First-principles data

orthorhombic Fe2PdNi [Pmm2, orthorhombic] | EAM (force field) | bulk modulus B0 144 GPa
Zn3Al2Ge3N8 [Pm] | MACE-MPA-0 (machine-learned potential) | bulk modulus B0 98 GPa